DFT results

Task: estimate the HSE06 on r2SCAN geometries result for an In atom (bonded to 5 O; 3.12 Å from the defect) at interstitial H (charge +1; as a hydroxyl; nearest metals In at 2.6 Å, In at 2.6 Å, Ga at 2.8 Å, Zn at 3.1 Å and In at 3.1 Å) in amorphous InGaZnO4 of low density (5.53 g/cm³) (remark: such values missed their lab check, which had only other elements; a learned potential made the glass; includes a lasting rearrangement of the glass).
Answer: quadrupole coupling constant C_Q of ¹¹⁵In -172 MHz